| crystal | space group | case | functional | remark | ²⁷Al Fermi contact coupling A_iso [MHz] | axial part b of the aluminum-27 hyperfine interaction (A∥ = A_iso + 2b) [MHz] |
|---|---|---|---|---|---|---|
| wurtzite aluminum nitride | P6_3mc, hexagonal | nearest-neighbor Ti(Al)–Sc(Al) pair, charge 0, spin 1/2, about Cs symmetry, nucleus: Al with 4 N at 1.87 to 1.89 Å, 3.23 Å from the atom with the most spin, mean of 2 alike | PBEsol on HSE06 geometries | the isotropic part lacks core polarization | 2.77 | 0.53 |
| sapphire (aluminum oxide) | - | nearest-neighbor Zr(Al)–La(Al) pair, charge 0, spin 1/2, about C3 symmetry, nucleus: Al with 6 O at 1.83 to 2.00 Å, 2.89 Å from the atom with the most spin, mean of 3 alike | r2SCAN on HSE06 geometries | the isotropic part lacks core polarization | 4.29 | 0.45 |